{"compound": "wurtzite GaN", "space_group": "P6_3mc", "system": "Ga-site Sb (Sb_Ga), global-minimum configuration found for each charge state", "method": "HSEsol", "remark": "not checked against measurements", "transition level ε(1+/0) measured from the VBM [eV]": 2.76, "pressure coefficient of the (+1/0) transition level relative to the valence band maximum [meV/GPa]": 8, "pressure coefficient of the depth of the (+1/0) charge transition level below the conduction band edge [meV/GPa]": 29}
{"compound": "ScAl7N8", "space_group": "Cm", "system": "P on Sc's site, an ordered alloy", "method": "hybrid DFT (HSE06)", "remark": "the host's gap may be too narrow", "transition level ε(2+/0) measured from the VBM [eV]": 4.26, "transition level ε(2+/0) measured down from the CBM [eV]": 1.12}
{"compound": "rhombohedral AlF3", "system": "Al-site Zr (Zr_Al)", "method": "G0W0 from r2SCAN + r2SCAN relaxation energies", "remark": "less sure for a partly filled d or f shell; the host's gap may be too narrow; not converged with the cell's size; not checked against measurements", "transition level ε(1+/0) measured from the VBM [eV]": 9.18, "transition level ε(0/1-) measured from the VBM [eV]": 11.33}
{"compound": "sinoite (Si2N2O)", "system": "Si-site Al (Al_Si), global-minimum configuration found for each charge state", "method": "DD-r2SCAN", "remark": "not checked against measurements", "transition level ε(0/1-) measured from the VBM [eV]": 1.68, "pressure coefficient of the (0/-1) transition level relative to the valence band maximum [meV/GPa]": 13, "pressure coefficient of the depth of the (0/-1) charge transition level below the conduction band edge [meV/GPa]": 50}
{"compound": "Hf_Mo-V_Se defect pair in a free-standing 2H-MoSe2 monolayer", "method": "rev-vdW-DF2", "remark": "such values missed their lab check", "transition level ε(1+/0) measured from the VBM [eV]": -0.21, "transition level ε(1+/0) measured down from the CBM [eV]": 1.71, "vacuum-aligned ε(+1/0) [eV]": -5.75, "transition level ε(0/1-) measured from the VBM [eV]": 0.50, "transition level ε(0/1-) measured down from the CBM [eV]": 0.99, "vacuum-aligned ε(0/-1) [eV]": -5.03}
{"compound": "Sn-doped puckered SnS monolayer, Sn on the S sublattice, free-standing", "method": "hybrid DFT (HSE06)", "remark": "such values missed their lab check", "transition level ε(1+/0) measured from the VBM [eV]": 0.64, "transition level ε(1+/0) measured down from the CBM [eV]": 1.59, "vacuum-aligned ε(+1/0) [eV]": -4.57, "transition level ε(0/1-) measured from the VBM [eV]": 1.52, "transition level ε(0/1-) measured down from the CBM [eV]": 0.71, "vacuum-aligned ε(0/-1) [eV]": -3.69}
{"compound": "normal spinel MgAl2O4", "system": "Mg-site Cr (Cr_Mg)", "method": "r2SCAN with HSE06 band edges", "remark": "less sure for a partly filled d or f shell; a charge may not be stable; an unsure finite-size correction; the carriers may be the host's own; the host's gap may be too narrow; this method missed its lab check", "transition level ε(4+/3+) measured from the VBM [eV]": 0.22, "transition level ε(4+/3+) measured down from the CBM [eV]": 6.97}
{"compound": "rutile MgF2", "space_group": "P42/mnm", "system": "Hf on Mg's site", "method": "G0W0 from r2SCAN + r2SCAN relaxation energies", "remark": "spin-orbit coupling matters here, and is left out; less sure for a partly filled d or f shell; an unsure finite-size correction; the host's gap may be too narrow; not converged with the cell's size; not checked against measurements", "transition level ε(2+/1+) measured from the VBM [eV]": 7.87}
{"compound": "As2Se3", "space_group": "C2/m", "system": "As-site Na (Na_As), 4i site, CN = 3 (Se), mean d = 2.47 Å", "method": "hybrid DFT (HSE06)", "remark": "this method missed its lab check", "transition level ε(0/2-) measured from the VBM [eV]": 0.38, "transition level ε(0/2-) measured down from the CBM [eV]": 0.64}
{"compound": "interstitial Sr in organosilicate glass (SiCOH) with a CH3/Si ratio of 2/3", "system": "ground-state site in each structural model, averaged over models", "method": "PBEsol on r2SCAN geometries", "remark": "not checked against measurements; the glass is a bond-switching model", "transition level ε(2+/0) measured from the VBM [eV]": 3.37}
{"compound": "In4AsP3", "space_group": "P-43m", "system": "interstitial F, an ordered alloy", "method": "hybrid DFT (HSE06)", "remark": "a lower state may be missing; this method missed its lab check", "transition level ε(1+/1-) measured from the VBM [eV]": 0.19, "transition level ε(1+/1-) measured down from the CBM [eV]": 0.95}
{"compound": "Mg on Mo's site in free-standing monolayer 2H-MoS2", "method": "r2SCAN+rVV10+SOC", "remark": "such values missed their lab check", "transition level ε(1+/0) measured from the VBM [eV]": -0.05, "transition level ε(1+/0) measured down from the CBM [eV]": 1.78, "vacuum-aligned ε(+1/0) [eV]": -6.18, "transition level ε(0/1-) measured from the VBM [eV]": 0.90, "transition level ε(0/1-) measured down from the CBM [eV]": 0.83, "vacuum-aligned ε(0/-1) [eV]": -5.23}
{"compound": "α-quartz SiO2", "system": "O-site P (P_O)", "method": "hybrid DFT (HSE06)", "remark": "the host's gap may be too narrow; not checked against measurements", "transition level ε(3+/2+) measured from the VBM [eV]": 1.12, "transition level ε(3+/2+) measured down from the CBM [eV]": 6.70, "transition level ε(2+/1+) measured from the VBM [eV]": 1.93, "transition level ε(2+/1+) measured down from the CBM [eV]": 5.89, "transition level ε(1+/0) measured from the VBM [eV]": 2.26, "transition level ε(1+/0) measured down from the CBM [eV]": 5.56}
{"compound": "β-Si3N4", "system": "N-site S (S_N), 3-fold Si-coordinated N site, mean distance 1.74 Å, total magnetic moment 1 μB for q = -2 and 0 μB for q = -3, metastable configuration for q = -2", "method": "HISS", "remark": "it has rearranged away from the named sites; one charge is never the lowest (negative U); this method missed its lab check", "transition level ε(2-/3-) measured from the VBM [eV]": 4.73, "transition level ε(2-/3-) measured down from the CBM [eV]": 1.89}
{"compound": "ζ-Nb2O5", "system": "Nb-site Ti (Ti_Nb)", "method": "r2SCAN with HSE06 band edges", "remark": "less sure for a partly filled d or f shell; the host's gap is unsure; this method missed its lab check", "transition level ε(3+/2+) measured from the VBM [eV]": 1.04, "transition level ε(3+/2+) measured down from the CBM [eV]": 3.02, "transition level ε(2+/1-) measured from the VBM [eV]": 1.11, "transition level ε(2+/1-) measured down from the CBM [eV]": 2.95}
{"compound": "GaAl7N8", "space_group": "Cm", "system": "interstitial Mo, an ordered alloy", "method": "hybrid DFT (HSE06)", "remark": "a lower state may be missing; less sure for a partly filled d or f shell; a charge may not be stable; the host's gap may be too narrow; this method missed its lab check", "transition level ε(0/2-) measured from the VBM [eV]": 5.11, "transition level ε(0/2-) measured down from the CBM [eV]": 0.12}